Calculated properties

r²SCAN on HSE06 geometries run on m-HfO₂, hafnium-site silver (Ag_Hf), charge +2, spin 1/2, about C1 symmetry, nucleus: Ag with 6 O at 1.95 to 2.10 Å, part of the defect, 2.84 Å from the atom with the most spin (remark: transition-metal guests' couplings missed their lab check) finished: isotropic ¹⁰⁷Ag hyperfine coupling a = 3.00 MHz, axial ¹⁰⁷Ag hyperfine coupling b (A∥ = a + 2b) = 0.23 MHz